Calculated properties

r2SCAN meta-GGA run on an O vacancy with added 2 H near the interface of amorphous ZrO2 on amorphous SiO2, 0.3 Å into the amorphous ZrO2 from interface 1 (remark: one site in one model; a metastable level in HSE06; the glass itself may hold the carrier; the passivant doesn't stay bonded at the defect; the defect moves or rebonds away from this site; the same calculation in HSE06 missed its lab check) finished: transition level above valence band of amorphous ZrO2 (+3/+2) = 0.97 eV
HSE06 hybrid DFT run on an O vacancy with added S near the interface of amorphous ZrO2 on amorphous Al2O3, 0.1 Å into the amorphous Al2O3 from interface 1 (remark: one site in one model; a metastable level; includes a wider rearrangement of the stack; an unsure charge correction; this method missed its lab check) finished: transition level above valence band of amorphous ZrO2 (+4/+3) = 2.41 eV, transition level above valence band of amorphous ZrO2 (+3/+2) = 1.45 eV